Simulation summary

With DFT-PBEsol, we obtain for a freestanding sheet of Zn$_2$PBr (uniaxial Δa/a$_0$ = +0.75%, with a the shortest lattice vector) (remark: doubtful) an EA of 4.1 eV.

With hybrid DFT (HSE06), we obtain for a freestanding sheet of Pt$_3$S$_3$Te$_2$Se (+1% equibiaxial in-plane strain) (remark: doubtful) an EA of 3.7 eV.